With PBEsol on r2SCAN geometries, we obtain for Cl on O's site (1.5 Å into the orthorhombic Hf0.5Zr0.5O2 from the electrode's outer plane that the polarization points towards; nearest its centre are Cl at 0.0 Å, W at 2.4 Å and Zr at 2.5 Å) in a stack of metal–insulator–metal stack of o-Hf<sub>0.5</sub>Zr<sub>0.5</sub>O<sub>2</sub> and two W(001) contacts, enriched in oxygen by 6.0 atoms per nm² (remark: atoms' shifts narrowly missed their lab check; one small model of the interface; the stack has a lower, rebuilt form; includes a wider rearrangement of the stack) an initial-state Zr 3d binding-energy shift caused by the defect (one atom 3.4 Å from the defect's centre) of 0.10 eV, an initial-state W 4f binding-energy shift caused by the defect (one atom 3.7 Å from the defect's centre) of -0.07 eV and an initial-state O 1s binding-energy shift caused by the defect (one atom 3.8 Å from the defect's centre) of 0.04 eV. Calculations on an O vacancy (charge +2; 5.7 Å into the orthorhombic Hf0.5Zr0.5O2 from the interface; nearest its centre are O at 0.3 Å, Hf at 2.0 Å and Zr at 2.2 Å) in a stack of orthorhombic Hf0.5Zr0.5O2(100) on amorphous SiO2 with PBEsol on HSE06 geometries (remark: atoms' shifts narrowly missed their lab check; one small model of the interface; the alloy is an ordered stand-in; atoms move off their sites; the defect has rebonded away from its first site) yield an initial-state Zr 3d binding-energy shift caused by the defect (one atom 3.5 Å from the defect's centre) of 0.26 eV and an initial-state O 1s binding-energy shift caused by the defect (one atom 3.6 Å from the defect's centre) of 0.22 eV.